Relaxed structures from a DFT study of a free-standing 0.57 nm diameter [010] nanowire of PdSi (Pnma); 6 atoms per repeat

They can include metastable forms, forms that only their symmetry keeps from distorting, and reference structures, such as a clean host or a free molecule. Many lattices were held, and may come from another functional.

A wire (3 Pd and 3 Si atoms), relaxed in PBEsol:
6
Lattice="3.4497 0 0 0 15.9 0 0 -7.95 13.7698" pbc="T F F"
Pd 0.862 3.577 5.124
Si 2.587 5.066 5.715
Si 0.862 1.705 6.629
Pd 2.587 3.17 7.281
Pd 2.587 5.884 7.912
Si 0.862 4.447 8.648

A wire (3 Pd and 3 Si atoms), relaxed in r2SCAN:
6
Lattice="3.4497 0 0 0 15.9 0 0 -7.95 13.7698" pbc="T F F"
Pd 0.862 3.566 5.095
Si 2.587 5.061 5.697
Si 0.862 1.709 6.631
Pd 2.587 3.186 7.273
Pd 2.587 5.886 7.913
Si 0.862 4.443 8.7
